{"compound": "freestanding (111)-oriented monoclinic Hf₀.₅Zr₀.₅O₂ (P21/c) thin film with a thickness of 5 cation layers", "system": "Hf/Zr alternating plane by plane, after adsorption of 3 NH₃ per side per 49 Å² cell", "method": "r²SCAN on r²SCAN+rVV10 geometries", "remark": "not checked against measurements; sensitive to the arrangement of H", "magnitude of the vacuum-level step across the film [eV]": 0.00}